nitrogen-doped 2H-MoSe2 (P63/mmc) at a doping level of 3.2×10²⁰ atoms/cm³ (1% Se-site substitution), periodically doped bulk layered solid, neutral dopants, cell held at the pristine r2SCAN+rVV10 size and shape, no spin-orbit interaction by r2SCAN on r2SCAN+rVV10 geometries (remark: not checked against measurements; its carriers are neither clearly free nor bound; the valence band edge is ill-defined) → calculated mean energy of the minority-spin impurity band in the gap (above the valence band edge) 0.15 eV, calculated bottom of the minority-spin impurity band in the gap (above the valence band edge) 0.12 eV, calculated top of the minority-spin impurity band in the gap (above the valence band edge) 0.20 eV, filling of the minority-spin impurity band in the gap 8 %, share on N of the minority-spin impurity band in the gap 11 %, share on N's neighbors of the minority-spin impurity band in the gap 14 %
nitrogen-doped diamond (Fd-3m, 3.12% of C sites substituted, 5.5×10²¹ cm⁻³), neutral dopants in a periodic supercell, lattice constants fixed at the undoped r2SCAN values, 3m site symmetry, without SOC by TASK on r2SCAN geometries (remark: not checked against measurements) → calculated mean energy of the minority-spin impurity band in the gap (above the valence band edge) 4.17 eV, calculated bottom of the minority-spin impurity band in the gap (above the valence band edge) 3.53 eV, calculated top of the minority-spin impurity band in the gap (above the valence band edge) 4.58 eV, filling of the minority-spin impurity band in the gap 0.0 %, share on N of the minority-spin impurity band in the gap 19 %, share on N's neighbors of the minority-spin impurity band in the gap 41 %
Ge-doped AlN (P63mc, 2.78% of Al sites substituted, 1.3×10²¹ cm⁻³), periodic charge-neutral doping, pristine r2SCAN lattice constants, SOC not included by TASK on r2SCAN geometries (remark: not checked against measurements) → calculated mean energy of the minority-spin impurity band in the gap (above the valence band edge) 5.29 eV, calculated bottom of the minority-spin impurity band in the gap (above the valence band edge) 5.03 eV, calculated top of the minority-spin impurity band in the gap (above the valence band edge) 5.40 eV, filling of the minority-spin impurity band in the gap 0.0 %, share on Ge of the minority-spin impurity band in the gap 36 %, share on Ge's neighbors of the minority-spin impurity band in the gap 47 %
Nb_Zn-doped MgZnO2 (Pmc21) at 12.5% site fraction, 2.6×10²¹ Nb/cm³, ordered alloy, periodic neutral dopants, undoped r2SCAN lattice parameters, site sym. m, w/o SOC by r²SCAN (remark: not checked against measurements; the host is distorted throughout the cell; another form is close in energy, and other methods may prefer it) → calculated mean energy of the minority-spin impurity band in the gap (above the valence band edge) 2.70 eV, calculated bottom of the minority-spin impurity band in the gap (above the valence band edge) 2.08 eV, calculated top of the minority-spin impurity band in the gap (above the valence band edge) 2.90 eV, filling of the minority-spin impurity band in the gap 100 %, share on Nb of the minority-spin impurity band in the gap 3 %, share on Nb's neighbors of the minority-spin impurity band in the gap 2 %
GaP (F-43m) with C on 1.56% of the Ga sites (3.9×10²⁰ cm⁻³), periodic array of neutral dopants, at the undoped r2SCAN lattice, no spin-orbit coupling by TASK on r2SCAN geometries (remark: not checked against measurements) → calculated mean energy of the minority-spin impurity band in the gap (above the valence band edge) 1.70 eV, calculated bottom of the minority-spin impurity band in the gap (above the valence band edge) 1.35 eV, calculated top of the minority-spin impurity band in the gap (above the valence band edge) 1.80 eV, filling of the minority-spin impurity band in the gap 36 %, share on C of the minority-spin impurity band in the gap 20 %, share on C's neighbors of the minority-spin impurity band in the gap 35 %
phosphorus-doped 2H-MoTe2 (P63/mmc) at a doping level of 4.1×10²⁰ atoms/cm³ (1.56% Te-site substitution), periodically doped bulk layered solid, neutral dopants, cell held at the pristine r2SCAN+rVV10 size and shape, no spin-orbit interaction by r2SCAN on r2SCAN+rVV10 geometries (remark: not checked against measurements; its carriers are neither clearly free nor bound; the valence band edge is ill-defined) → calculated mean energy of the minority-spin impurity band in the gap (above the valence band edge) 0.27 eV, calculated bottom of the minority-spin impurity band in the gap (above the valence band edge) 0.25 eV, calculated top of the minority-spin impurity band in the gap (above the valence band edge) 0.30 eV, filling of the minority-spin impurity band in the gap 1 %, share on P of the minority-spin impurity band in the gap 16 %, share on P's neighbors of the minority-spin impurity band in the gap 19 %
MgZnO2 (Pmc21) with Mo on 12.5% of the Zn sites (2.6×10²¹ cm⁻³), ordered alloy, periodic array of neutral dopants, at the undoped r2SCAN lattice, site symmetry m, no spin-orbit coupling by TASK on r2SCAN geometries (remark: not checked against measurements; the host is distorted throughout the cell; another form is close in energy, and other methods may prefer it; the valence band edge is ill-defined) → calculated mean energy of the minority-spin impurity band in the gap (above the valence band edge) 1.87 eV, calculated bottom of the minority-spin impurity band in the gap (above the valence band edge) 1.46 eV, calculated top of the minority-spin impurity band in the gap (above the valence band edge) 2.04 eV, filling of the minority-spin impurity band in the gap 100 %, share on Mo of the minority-spin impurity band in the gap 3 %, share on Mo's neighbors of the minority-spin impurity band in the gap 2 %
InAlP2, P-4m2 phase, with 1.56% of P replaced by Si (3.4 × 10^20 cm^-3), long-range-ordered alloy, regularly spaced neutral dopants, constrained to the pristine r2SCAN cell, no SO coupling by r²SCAN (remark: not checked against measurements) → calculated mean energy of the minority-spin impurity band in the gap (above the valence band edge) 0.27 eV, calculated bottom of the minority-spin impurity band in the gap (above the valence band edge) 0.15 eV, calculated top of the minority-spin impurity band in the gap (above the valence band edge) 0.43 eV, filling of the minority-spin impurity band in the gap 2 %, share on Si of the minority-spin impurity band in the gap 18 %, share on Si's neighbors of the minority-spin impurity band in the gap 26 %